1. rhombohedral Cu5 Ni1 Pt2 (R3m), (11-20) face, d_slab = 3.9 Å: PBEsol density of states within about 0.2 eV of the Fermi energy 0.863 states/eV per atom, spin polarization near EF -42.96 %, largest local magnetic moment (spin contribution) 0.790 μB
2. rhombohedral Co6 Nb4 Ta3 (R-3m), (10-11) face, d_slab = 12.6 Å: HSE06 density of states within about 0.2 eV of the Fermi energy 0.751 states/eV per atom
3. orthorhombic Ca3 Ga1 In1 (Cmcm), (001) face, d_slab = 10.5 Å: PBEsol density of states within about 0.2 eV of the Fermi energy 0.660 states/eV per atom
4. orthorhombic La1 Rh1 Sn2 (Cmcm): PBEsol density of states within about 0.2 eV of the Fermi energy 0.475 states/eV per atom
5. tetragonal Ag5 Pt1 (P4/mmm), (110) face, d_slab = 4.0 Å: rev-vdW-DF2 (remark: doubtful) density of states within about 0.2 eV of the Fermi energy 0.443 states/eV per atom
6. hexagonal Ni1 P2 Zr2 (P63/mmc), (11-20) face, d_slab = 7.5 Å: r2SCAN density of states within about 0.2 eV of the Fermi energy 0.604 states/eV per atom
7. trigonal Ir1 Mg1 O6 Sr1 (P312), (11-20) face, d_slab = 7.8 Å: r2SCAN density of states within about 0.2 eV of the Fermi energy 0.290 states/eV per atom
8. Zr5GaSn2 (I4/mcm), (100) surface, 11.1 Å film: HSE06 density of states within about 0.2 eV of the Fermi energy 0.790 states/eV per atom